Calculated properties

| crystal | symmetry | theory | remark | volume [Å³/atom] |
|---|---|---|---|---|
| MnFe3Co2Ni2 | C222, #21 | GGA-PBEsol | doubtful | 10.6 |
| BaMgPd2Zn2 | P-3m1, #164 | r²SCAN | - | 21.5 |
| ZrAg2In | P4mm, #99 | r²SCAN | - | 19.7 |
| V3W2 | Fmmm, #69 | HSE | - | 14.0 |